DFT results

Sr3IrN3 (space group P63/m) by SG4 (remark: doubtful: it includes the strain energy of another functional's geometry) -> formation energy -0.48 eV/atom
Cr5V3 (space group No. 123) by MS-B86bl (remark: doubtful: it includes the strain energy of another functional's geometry) -> formation energy -0.01 eV/atom